DFT results

[r2SCAN ΔSCF on r2SCAN+rVV10 geometries] hydroxyl-covered monoclinic HfO₂(1̄11) with OH densities of 2.3 nm⁻² (terminal) and 2.3 nm⁻² (bridging), C atom (bonded to 2 H, N and C; one of 3 alike) of intact adsorbed NEt3, 0.76 nm⁻² coverage (remark: not checked against measurements): core-level C 1s binding-energy shift (relative to C bonded to 2 H, N and C in gaseous NEt3) = -0.48 eV, initial-state part of the C 1s shift (relative to C bonded to 2 H, N and C in gaseous NEt3) = 0.70 eV, final-state (screening) part of the C 1s shift (relative to C bonded to 2 H, N and C in gaseous NEt3) = -1.18 eV
[PBEsol ΔSCF on r2SCAN+rVV10 geometries] O-precovered Ru(0001) (0.25 ML, hcp sites, 2×2), C atom (bonded to H, 2 C and Hf; one of 10 alike) of intact adsorbed HfCp2Cl2, 0.99 nm⁻² coverage (remark: not checked against measurements): core-level C 1s binding-energy shift (relative to C bonded to H, 2 C and Hf in gaseous HfCp2Cl2, after adding the adsorbate-free surface's work function) = -0.92 eV